DFT results

bare RuAl(110), C atom (in C10H9Co2O4; bonded to 2 C and 2 Co) of reacted dicobalt hexacarbonyl tert-butylacetylene (split into C10H9Co2O4 (on Al and Ru), 2 × CO (on Ru) and H (on Ru)), coverage 1.00 per nm² by RPBE ΔSCF on r2SCAN+rVV10 geometries (remark: its lab check passed, but had no case like this; other products may be lower) => binding energy E_b of the carbon 1s level with respect to the Fermi energy after calibration to one experimental line 283.49 eV
reaction 3 IrCp(CO)2(g) + 5/2 Si2H6(g) → Ir3Si5(s) + 3 CpH(g) + 6 CO(g) + 6 H2(g) by CCSD(T) with measured sublimation enthalpies and rev-vdW-DF2's formation energy of the solid => reaction enthalpy at 298 K -3.78 eV
Si substituting for Ti at the (101) twin boundary in C54 TiSi2, 2.49 solute atoms per nm², with a the shortest axis and c the longest by r2SCAN meta-GGA => nearest-neighbour Si–Si spacing (minimum) 2.44 angstrom, shortest silicon-titanium distance 2.63 angstrom, silicon solute charge by Bader partitioning -0.22 e, GB expansion along the plane normal, referenced to the clean GB -0.03 angstrom
gaseous GeCl(OMe)⁺, doublet, cation of: chloro(methoxo)germanium by ωB97X-D3(BJ) => Ge-Cl internuclear distance 2.073 angstrom, Ge-O internuclear distance 1.714 angstrom, bond angle ∠(Cl–Ge–O) 113 deg
Na interstitial in a-ZrO2, charge +1, mean over cells by r2SCAN meta-GGA (remark: a learned potential made the glass) => Bader charge of sodium (Na) at the beginning of the diffusion hop 0.87 e, N↑ − N↓ in the initial state of migration 0 μ_B, shortest interatomic distance to Na in the initial state of migration 2.23 angstrom, E_strain(IS) of the amorphous host, migration 0.47 eV
a-In–Ga–Zn–O with cation ratio In:Ga:Zn = 3:1:1, In atom (with a share of the trapped electrons; neighbours O at 2.12, 2.12, 2.32 and 2.50 Å; nearest metal Ga at 2.71 Å; 1.69 Å from the defect) at an O vacancy (charge 0; the missing O was bonded to 3 In and 1 Ga; nearest metals In at 1.7 Å, Ga at 1.7 Å, In at 2.6 Å, In at 2.8 Å and In at 3.5 Å) by r2SCAN meta-GGA (remark: a learned potential made the glass) => defect-induced increase in the s-electron population of the atom's sphere 0.12
O_i defect in amorphous In-Ga-Zn oxide, cation ratio In:Ga:Zn = 3:2:1, at a site where it rests at charge 0 as a peroxide ion, with O bonded to In at 2.11 Å, In at 2.34 Å, In at 2.56 Å, and O bonded to In at 2.17 Å, In at 2.26 Å, In at 2.31 Å by DD-PBE0 (remark: a learned potential made the glass; not checked against measurements, and a related check on crystals missed; a single hole may be bound too weakly; one site in one model; includes a lasting rearrangement of the glass) => effective electron correlation energy (U) -0.72 eV
Cu interstitial in a-Sc2O3, charge +2, Fermi level at mid-gap, mean over cells' lowest sites by PBEsol on r2SCAN geometries (remark: not checked against measurements; a learned potential made the glass) => solution energy with bulk copper as the reference state 1.62 eV, E_sol vs. isolated Cu atom -2.46 eV
acac* → CH3C(O)CHC(CH2)O* + H* on Al/Ir-terminated IrAl(110), acac: acetylacetonate by rev-vdW-DF2 (remark: this method missed its lab check) => barrier height from the adsorbed reactant to the transition state 0.64 eV
vacancy-compensated Dy-doped Pca2₁ ZrO2, Dy on 6.25% of cation sites and vacancies on 1.56% of O sites, stress-free, one quasi-random Zr30Dy2O63 cell, uniform polarization reversal with the polar and spacer layers swapping roles by r2SCAN+rVV10 (remark: 4f levels left out) => average volume per cation in the transition-state structure 34.29 Å3, calculated band gap E_g (at the transition state) 4.00 eV
junction of two fcc Ir(111) electrodes with 15.6 O atoms per nm² between them, listed from the bottom up, close-packed rows parallel, the two leads twinned by r2SCAN + Landauer transport (remark: this method missed its lab check on sharp joins of pure metals; an idealized interface; a lower structure may exist) => RA 0.779 fΩ m², mean electron reflectance 59.6 %, Landauer G/A 0.7654 ×10¹⁵ S/m²
insertion reaction TaBr5 + SiCl2 → Ta(SiBrCl2)Br4 in the gas phase by PBE0-D3(BJ)//ωB97X-D3(BJ) (remark: the same calculation in ωB97M-V missed its lab check on transition metals' reaction enthalpies; the bond is only partly broken in the product) => Δ_rH(298 K) -135.2 kJ mol⁻¹
am-InGaZnO4, O atom (bonded to 1 In, 1 Ga and 2 Zn; 2.87 Å from the defect) at interstitial H (charge +1; as a hydroxyl; nearest metals Zn at 2.5 Å, Zn at 2.5 Å, In at 2.6 Å, Zn at 2.7 Å and Ga at 3.1 Å) by r2SCAN meta-GGA (remark: such values missed their lab check; a learned potential made the glass; includes a lasting rearrangement of the glass; the sign means little, as η is near 1) => ¹⁷O NMR quadrupolar coupling parameter C_Q 2.08 MHz, asymmetry η_Q of the quadrupole coupling tensor 0.96
an adatom of Cl on free-standing monolayer GeS (puckered) by HSE06 hybrid DFT (remark: such sites, shapes and spins missed their lab check) => total spin magnetisation (q = +1) 0.0 μ_B, nearest-neighbor Cl–Ge distance in charge state +1 2.13 angstrom, Cl height above the top atomic layer in charge state +1 1.59 angstrom, net Bader charge of Cl in the +1 charge state -0.51 e, total spin magnetisation (q = 0) 1 μ_B, nearest-neighbor Cl–Ge distance in charge state 0 2.25 angstrom
gas-phase dissociative ionization e⁻ + Si(vinyl)F3 → Si(vinyl)F2 + F⁺ + 2 e⁻ by ωB97M-V//ωB97X-D3(BJ) (remark: not checked against measurements) => thermodynamic threshold (T = 0 K) 24.47 eV
amorphous In-Ga-Zn oxide (In:Ga:Zn = 5:1:3), Zn atom (bonded to 4 O; to 5 O without the defect; 3.61 Å from the defect) at an O vacancy holding two H (charge 0; as two H on metals; the missing O was bonded to 3 In and 1 Zn; nearest metals In at 2.0 Å, In at 2.5 Å, Zn at 2.5 Å, In at 2.7 Å and In at 2.8 Å) by r2SCAN meta-GGA (remark: such values missed their lab check; a learned potential made the glass; includes a lasting rearrangement of the glass) => ⁶⁷Zn quadrupole coupling C_Q (eQV_zz/h) 32.4 MHz, asymmetry η_Q of the quadrupole coupling tensor 0.51
substitutional Al on Si sites at the (112)[1-10] symmetric tilt grain boundary of C11b-MoSi2, one solute atom per 0.82 nm² by RPBE (remark: not checked against measurements) => Rice-Wang embrittlement energy per solute atom, signed negative for embrittlers and positive for cohesion enhancers, solute at its lowest-energy site on either fracture surface 0.23 eV
ZrAl [Cmcm], randomly placed Zr vacancies, 6.2 per 100 lattice sites, or 12% of the Zr sites by DFT (PBEsol) (remark: many defects may have changed form on relaxing) => rms displacement u_rms of atoms from their lattice sites 0.24 angstrom, largest principal strain against the perfect crystal at equal volume (in any cell, uncertain by up to 2 points) 0.6 %
am-Ga2O3, Ga atom (bonded to 5 O at 1.86 to 2.15 Å), defect-free, quenched sample 4 by r2SCAN with semicore states (remark: such values missed their lab check; a learned potential made the glass) => gallium-71 quadrupolar coupling C_Q -12.8 MHz
AlN, phosphorus in an interstitial position, charge -1 by r2SCAN meta-GGA => distance between P and its nearest N neighbour 1.71 angstrom, P–N stretching force constant for the nearest N atom 23.9 eV/Å², distance between P and its nearest Al neighbour 2.14 angstrom, P–Al stretching force constant for the nearest Al atom 16.9 eV/Å², interatomic distance r_P–Al (2nd nearest Al) 2.15 angstrom, k_stretch(P–Al) for the 2nd closest Al atom to P 15.8 eV/Å²
splitting of Mo(CO)3* into co-products Mo(CO)2* and CO* on the (111) face of molybdenum by harmonic transition-state theory on RPBE//rev-vdW-DF2 => decadic logarithm of the forward rate coefficient in s⁻¹ at 200 °C 1.4, decadic logarithm of the forward rate coefficient in s⁻¹ at 300 °C 3.0, decadic logarithm of the forward rate coefficient in s⁻¹ at 400 °C 4.2, 300 °C reverse rate constant per site at unit coverages, log10(k/s⁻¹) 10.5
Pca2_1 HfO2 with 12.5 cat.% Y filling consecutive cation layers one by one along the a axis and compensating V_O on 3.12% of O sites, stress-free, Hf28Y4O62 cell, single domain, axis 1 the long one and 3 along the polarization as counted from fluorite by r2SCAN meta-GGA (remark: not checked against measurements) => e33 -1.01 C/m², e31 -0.81 C/m², e32 -1.23 C/m², e15 -0.07 C/m², e24 0.74 C/m²
vacancy-compensated Sc-doped Pca2₁ Hf0.75Zr0.25O2, Sc on 6.25% of cation sites and vacancies on 1.56% of O sites, stress-free, one quasi-random Hf23Zr7Sc2O63 cell, single domain, axis 1 the long one and 3 along the polarization as counted from fluorite by HSE06 hybrid DFT (remark: not checked against measurements) => elastic constant C11 364 GPa, elastic constant C22 406 GPa, elastic constant C33 408 GPa, elastic constant C23 131 GPa, elastic constant C13 106 GPa, elastic constant C12 140 GPa
Si, zinc at a substitutional site neighboring copper in an interstitial position, charge 0, spin 1/2, about Cs symmetry, nucleus: Zn with 4 Si at 2.27 to 2.55 Å and 1 Cu at 2.32 Å, part of the defect, 2.55 Å from the atom with the most spin by DD-PBE0 on HSE06 geometries (remark: the sign means little, as η is near 1) => ⁶⁷Zn electric quadrupole coupling e²qQ/h -34.5 MHz